DFT results

Cd3SeS2 (space group Cmc21) by r2SCAN => cell length a 12.68 Å, lattice constant b 7.315 Å, c lattice constant 6.875 Å
CaCdS2O8 (space group Amm2), (010) surface, 10.4 Å film by revPBE+D3 => electron affinity χ 3.40 eV
MgZrRuIn (space group P4mm) by PET-OMat-S (machine-learned potential) => volume 19.4 A^3/atom
antimonselite (Sb₂Se₃), sheet, 2 layers thick by rev-vdW-DF2 => electron affinity χ 4.50 eV; vs observed: Sb2Se3 (Pnma): electron affinity 4.15 eV